crystal & space group & case & theory & nearest-neighbor Ba-C distance (charge state +2) [angstrom] & displacement of Ba from the lattice site in charge state +2 [angstrom] & nearest-neighbor Ba-C distance (charge state +1) [angstrom] & displacement of Ba from the lattice site in charge state +1 [angstrom] & nearest-neighbor Ba-C distance (charge state 0) [angstrom] & displacement of Ba from the lattice site in charge state 0 [angstrom] \\
\hline
4H-SiC & P6_3mc & silicon-site barium, substitutional site 2a, coordination number 4 with C ligands, mean bond length at the site 1.88 Å & HSE & 2.39 & 0.01 & 2.38 & 0.11 & 2.37 & 0.15 \\